Formula & System & Method & Remark & Log10 of the equilibrium fractional coverage by the intact molecule, ignoring reactions (250 °C) \\
\hline
methyl-terminated amorphous SiO$_{2}$ with residual OH (2.8 Si-CH$_{3}$ and 1.4 OH per nm²), a model of SiOCH & RuO4 adsorbed on a full inhibitor layer of HCOOH (bound by HCOOH + OH* → CHO2* + H2O; 1.4 per nm²), less one molecule per cell,, 1.45 nm² surface unit cell, gas-phase pressure of 10 Pa & transition-state theory on r2SCAN+rVV10 & not checked against measurements; one patch of a glass that a learned potential made; the slab may have a lower form; with estimated vibrations & -6.7 \\